First-principles data

Ruddlesden-Popper distrontium titanate (I4/mmm, no. 139)
functional: PBE
total magnetic moment per atom: 0.00 μ_B/atom